TiTaSi4 in F222, orthorhombic, point defect Si_Ta^{×}, supercell size: 48 atoms, reference: pure elements; SevenNet-l3i5 (machine-learned potential); formation enthalpy 3.09 eV
Sn2GeSi in P3m1, neutral O interstitial, 32-atom cell, from the pure elements; DFT (LDA) (remark: doubtful: it includes the strain energy of another functional's geometry); formation enthalpy -2.79 eV
ZrTiN2 in R-3m, neutral Ti vacancy, 32-atom cell, from the pure elements; DFT (LDA); formation enthalpy 4.32 eV
Zn6S5Se in P3m1, neutral Zn vacancy (site 5 of 6), 36-atom cell, from the pure elements; SevenNet-l3i5 (machine-learned potential); formation enthalpy 3.12 eV
Pd2Si in P31m, trigonal, point defect V_Pd^{×} (4-fold site), 27-atom host supercell, Pd-rich regime; r²SCAN+rVV10 (remark: doubtful: it includes the strain energy of another functional's geometry); formation enthalpy 1.46 eV
MgZnSi2N4 in P21, monoclinic, point defect Mg_Zn^{×}, supercell size: 32 atoms, reference: pure elements; r²SCAN+D4 (remark: doubtful: it includes the strain energy of another functional's geometry); formation enthalpy -1.65 eV
LiHS in Ama2, orthorhombic, point defect H_i^{×}, supercell size: 48 atoms, reference: pure elements; DFT-PBE (remark: doubtful: it includes the strain energy of another functional's geometry); formation enthalpy 1.85 eV
Ga2AlAs3 in P1, triclinic, point defect As_Al^{×} (site 2 of 2), supercell size: 24 atoms, reference: pure elements; TPSS (remark: doubtful: it includes the strain energy of another functional's geometry); formation enthalpy 2.20 eV